We ran PBE+D3(BJ) on HfZrTa2S8 (space group P2/m) (-3% uniaxial strain along [010], other dimensions held) and found that its DOS near EF (about ±0.4 eV) is 0.324 states/eV per atom, its strain energy is 9.878 meV atom⁻¹ and its σ (uniaxial, tension positive) is -5.449 GPa.
When rhombohedral HfPd3 (space group R-3m) is calculated with r²SCAN+rVV10, the DOS near EF (about ±0.4 eV) is 0.196 states/eV per atom.
When rhombohedral W2MoN3 (space group R3) (+1.6% biaxial strain parallel to (0001), zero out-of-plane strain) is calculated with DFT-PBE, the DOS near EF (about ±0.4 eV) is 0.689 states/eV per atom.
We ran rev-vdW-DF2 on W3NbS4Te4 (space group Pm) (-1.2% biaxial strain in the (010) plane) and found that its DOS near EF (about ±0.4 eV) is 0.348 states/eV per atom.
When cubic TiP (space group Fm-3m) (starting from the halite prototype) is calculated with LDA (VWN), the DOS near EF (about ±0.4 eV) is 0.630 states/eV per atom.
We ran rSCAN on monoclinic GeSi2S (space group Cm) (under 1.5 GPa pressure) and found that its DOS near EF (about ±0.4 eV) is 0.167 states/eV per atom.
When trigonal GaVC2 (space group P3m1) ((0001) biaxial strain, ε = +1%) is calculated with DFT-PBE (remark: doubtful: the average over energy may be far from the value at the Fermi level itself, and can even change the other way), the DOS near EF (about ±0.4 eV) is 0.364 states/eV per atom.
When Ta2HfNbCo6Ga2 (space group P3m1) is calculated with DFT-r2SCAN, the DOS near EF (about ±0.4 eV) is 1.139 states/eV per atom.
When Co3S4 (space group Fd-3m) (+1.5% biaxial strain in the (110) plane) is calculated with DFT-r2SCAN, the DOS near EF (about ±0.4 eV) is 0.670 states/eV per atom.
We ran DFT-PBE on RuCuAl12 (space group Amm2) (at 10 GPa) and found that its DOS near EF (about ±0.4 eV) is 0.394 states/eV per atom.
We ran DFT-PBE on trigonal In2B5AlN8 (space group P3m1) (+2% biaxial strain parallel to (0001), zero out-of-plane strain) and found that its DOS near EF (about ±0.4 eV) is 0.046 states/eV per atom, its strain energy is 9.368 meV atom⁻¹ and its average in-plane normal stress (+ tensile, − compressive) is 8.778 GPa.
We ran DFT-PBE on L12 Pt3Mn (space group Pm-3m) (spin-paired calculation) and found that its DOS near EF (about ±0.4 eV) is 1.981 states/eV per atom and its energy difference ΔE with respect to the ferromagnetically initialised state is 1446 meV per Mn atom.
We ran WC on rhombohedral Ti7NbC4 (space group R3m) ((10-10) biaxial strain, ε = +2.4%) and found that its DOS near EF (about ±0.4 eV) is 0.577 states/eV per atom.
We ran vdW-DF-cx on monoclinic ordered ReS1.25Se0.75 (space group Pm) and found that its DOS near EF (about ±0.4 eV) is 0.289 states/eV per atom.
We ran WC on Ba2Fe4S3Se3 (space group Amm2) (+4.5% shear strain between [010] and [001]) (remark: doubtful) and found that its DOS near EF (about ±0.4 eV) is 0.705 states/eV per atom, its strain energy is 3.184 meV atom⁻¹ and its shear stress τ is 1.117 GPa.
We ran DFT-r2SCAN on monoclinic Fe7Co6Ni (space group P2/m) ((001) biaxial strain, ε = -0.5%) and found that its DOS near EF (about ±0.4 eV) is 0.528 states/eV per atom, its spin polarization around the Fermi energy is -50.47 % and its highest spin moment of any atom is 3.095 μB.